DFT results

GaAl3BAs5 (space group R3m) / DFT (PBEsol) / lowest zone-center optical phonon frequency (negative if imaginary) 47.50 cm⁻¹
GaAlN2 (space group R-3m), pressure: 4.5 GPa / DFT (PBEsol) / lowest zone-center optical phonon frequency (negative if imaginary) 205.1 cm⁻¹
HfTaSi2C4 (space group P3m1) / DFT (PBEsol) / second-order elastic constant C33 380.2 GPa / second-order elastic constant C44 19.84 GPa / ν (Hill average) 0.361
CsRb2P (space group Fm-3m) / SG4 / incompressibility 15 GPa
CdZnSSe (space group P3m1), -1.6% biaxial strain in the (0001) plane / DFT-LDA / average volume per atom 22.1 Å3/atom
HfZr3V4Sn4 (space group Amm2) / DFT (PBEsol) (remark: doubtful: the cell and its end members may not have kept one structure) / excess enthalpy over a mechanical mixture of I4/mmm HfVSn and I4/mmm ZrVSn -0.166 meV atom⁻¹
PbSe2 (lead diselenide) (space group I4/mcm), uniaxial strain ε = +0.75% along [100] / GFN1-xTB (tight binding) / lowest zone-center optical phonon frequency (negative if imaginary) 37.36 cm⁻¹
BaOsRuO6 (space group P312) / r2SCAN meta-GGA (remark: doubtful) / lowest zone-center optical phonon frequency (negative if imaginary) 89.69 cm⁻¹
CaLaPt4 (space group Immm) / r2SCAN meta-GGA (remark: without LO-TO splitting) / top zone-centre optical mode 193 cm⁻¹
HfSSe (space group P3m1), pressure: 0.5 GPa / r²SCAN+D3(BJ) (remark: without LO-TO splitting) / top zone-centre optical mode 327 cm⁻¹
FePtNi (space group I4mm), +1.6% biaxial strain in the (110) plane / DFT-LDA / net magnetization 1.18 μB per atom
Sr2MgZn (space group Cmmm) / PET-MAD-S 1.6 (machine-learned potential) / average volume per atom 32.9 Å3/atom